[LDA] palladium germanide Pd₄Ge in Cmmm, neutral H interstitial (Hᵢ), germanium-rich, 30 atoms/cell (remark: doubtful: it includes the strain energy of another functional's geometry): defect formation energy = -0.61 eV
[LDA] Ru₂CoAl₃ intermetallic in P4/nmm, neutral C interstitial (Cᵢ), 24-site supercell, all Δμ = 0 relative to the elemental phases (remark: doubtful: it includes the strain energy of another functional's geometry): defect formation energy = 1.33 eV